Simulation summary

PBEsol ΔSCF on r2SCAN geometries gives a H interstitial defect paired with a F-on-S substitution in 2H-MoS<sub>2</sub> [P6<sub>3</sub>/mmc] (2H polytype, at the measured lattice, charge 0, atom: Mo with 1 H at 1.64 Å and 5 S at 2.38 to 2.39 Å, 1.6 Å from the defect) (remark: such values missed their lab check, which had only other elements) a Mo 3d core-level shift relative to the perfect crystal of -0.52 eV.